Computed values

The (100) surface of tetragonal Sc2HfGe2 (P4/mbm) (10.7 Å film) was studied in r2SCAN+SOC (remark: doubtful: it includes the strain energy of another functional's geometry), where its surface energy equals 1.9 J/m².
Within DFT (r2SCAN), a H-for-Ga substitution in rhombohedral InGaZnO4 (R3m) (1 in 4) is found to have a lattice constant a of 3.360 Å, a lattice constant c of 24.74 Å, a mean distance from the doped site to its 5 nearest neighbours of 2.132 Å and a change in volume per atom of -1.115 %.
An I-for-Br substitution in tetragonal Cs2OsCl5Br (I4mm) (1 in 4) was studied in DFT (r2SCAN), where its net spin moment of the cell equals 8 μB and its largest spin moment on one atom equals 1.339 μB.
Within hybrid DFT (HSE06), monoclinic SrMgC4 (C2/m) is found to have a formation energy of 0.2 eV per atom.